elpasolite-type K2LiFeF6 (Fm-3m), element: Fe by r2SCAN+U+V (U and V by linear response) => fundamental gap from Hubbard-corrected r2SCAN (r2SCAN+U+V) 4.97 eV
Li₃OF (P6₃/mmc) by r²SCAN => E_form -2.40 eV per atom
BaMgSe₂ (R3̄m) by r²SCAN => mean atomic volume 27.9 A^3/atom
Cs₂Pa(O₂)F₅ (P1) by r2SCAN+rVV10 => crystallographic density Dx 5.58 g/cm3, cohesive energy 5.10 eV per atom